Computed values

At the PW91 level, PbHgSe2 (lead mercury selenide) (space group R-3m) shows an avg. Fermi velocity vF of 4.686 10⁵ m/s. At the PBE+D3 level, AlInAsN (space group Pmm2) (+1.5% biaxial strain in the (001) plane, other dimensions held) shows an avg. Fermi velocity vF of 7.251 10⁵ m/s. In experiments on Ni3Si (Pm-3m), the Young's modulus is 139.3 GPa. At the DFT-PBE level, Ni3Si (space group Pm-3m) shows an avg. Fermi velocity vF of 1.633 10⁵ m/s, a Hill shear modulus of 105.3 GPa, a Hill-averaged Young's modulus of 271.4 GPa, an elastic stiffness constant C11 of 314.8 GPa, an elastic stiffness constant C12 of 162.4 GPa and an elastic stiffness constant C44 of 130.9 GPa. At the WC level, HfN (hafnium nitride) (space group P63/mmc) (remark: doubtful: the k-mesh, or the interpolation on it, may be too coarse) shows an avg. Fermi velocity vF of 4.852 10⁵ m/s. According to DFT-PBEsol, the Cu-Al compound CuAl2 (space group I4/mmm) (remark: doubtful) has an avg. Fermi velocity vF of 10.33 10⁵ m/s. According to DFT-PBEsol, the Au-Ag-In compound Au2AgIn (space group P-6m2) (remark: doubtful) has an avg. Fermi velocity vF of 10.38 10⁵ m/s. According to PW91, In2NAs (space group R3m) (remark: doubtful) has an avg. Fermi velocity vF of 3.608 10⁵ m/s. According to DFT-PBE, SrPb (space group Cmcm) (remark: doubtful) has an avg. Fermi velocity vF of 4.498 10⁵ m/s.